Computed values

- initially bare hexagonal La2O3(0001), after adsorbing 7.5 HBr per nm², 1.20 nm² cell: HSE06//r2SCAN+rVV10 (remark: a rebuilt layer, which a real surface needn't reach) highest occupied level of the slab's upper half (relative to vacuum) -7.51 eV, lowest unoccupied level of the slab's upper half (relative to vacuum) -2.08 eV
- Cl-substituted α-Al₂O₃(11̄02) (initially bare, 4.1 O replaced per nm², 2 Cl per replaced O), 1.22 nm² cell: HSE06//r2SCAN+rVV10 (remark: a rebuilt layer, which a real surface needn't reach) highest occupied level of the slab's upper half (relative to vacuum) -8.85 eV, lowest unoccupied level of the slab's upper half (relative to vacuum) -2.52 eV
- AlN(0001), with OH on three in four of the top Al atoms and H2O on the rest, after adsorbing 4.0 HCl per nm², 1.00 nm² cell: HSE06//r2SCAN+rVV10 (remark: a rebuilt layer, which a real surface needn't reach; the polar slab has an unscreened field; the starting surface has a lower form) highest occupied level of the slab's upper half (relative to vacuum) -7.65 eV
- H-passivated 4H-SiC(0001̄), one H on each outermost C, after 2.0 H per nm² have been taken up, 0.98 nm² cell: HSE06//r2SCAN+rVV10 (remark: a rebuilt layer, which a real surface needn't reach; on the hexagonally stacked one of this polytype's two terraces; r2SCAN+rVV10 missed its lab check on level shifts) highest occupied level of the slab's upper half (relative to vacuum) -4.70 eV, lowest unoccupied level of the slab's upper half (relative to vacuum) -1.21 eV